GdIr2Ga2 [I4/mmm] by r2SCAN → aggregate shear-wave velocity VS 2.175 km/s, Debye temperature derived from elastic moduli 277.2 K
VCo3Al2 [P4/mmm] by PBEsol → aggregate shear-wave velocity VS 3.636 km/s, Debye temperature derived from elastic moduli 536.8 K
BeCd3TeSe3 [R3m] by MACE-MPA-0+D3(BJ) (machine-learned potential) → aggregate shear-wave velocity VS 1.713 km/s, Debye temperature derived from elastic moduli 192.4 K
Pd9Ag2Au [P-3m1] by PET-OMat-S (machine-learned potential) → aggregate shear-wave velocity VS 1.931 km/s, Debye temperature derived from elastic moduli 257.8 K
Ta5Mo [Cmmm] by PBEsol → aggregate shear-wave velocity VS 2.046 km/s, Debye temperature derived from elastic moduli 265.6 K
YCN2F [Cmcm] by PBEsol → aggregate shear-wave velocity VS 3.539 km/s, Debye temperature derived from elastic moduli 518.0 K
Cd2HgZnSe3S [Pmm2] by MACE-MPA-0 (machine-learned potential) → aggregate shear-wave velocity VS 1.633 km/s, Debye temperature derived from elastic moduli 180.9 K
In2AsPSe6Te2 [P1] by PBEsol → aggregate shear-wave velocity VS 1.357 km/s, Debye temperature derived from elastic moduli 146.9 K
Zr4TeS3 [Pmm2] by HSE06 → aggregate shear-wave velocity VS 3.550 km/s, Debye temperature derived from elastic moduli 439.2 K
Li2GeS3 [Imm2] by PBEsol → aggregate shear-wave velocity VS 2.135 km/s, Debye temperature derived from elastic moduli 264.6 K
Ti2Pt2SiGe [P-4m2] by r2SCAN → aggregate shear-wave velocity VS 2.766 km/s, Debye temperature derived from elastic moduli 357.1 K
Sr2Ag6AlGa3 [P-6m2] by MACE-MPA-0 (machine-learned potential) → aggregate shear-wave velocity VS 1.823 km/s, Debye temperature derived from elastic moduli 217.9 K